CsRb2CrF6 in Fm-3m, No. 225; vdW-DF (remark: doubtful: it includes the strain energy of another functional's geometry); mixing energy relative to Rb3CrF6 and Cs3CrF6 in the Fm-3m structure: 46.48 meV atom⁻¹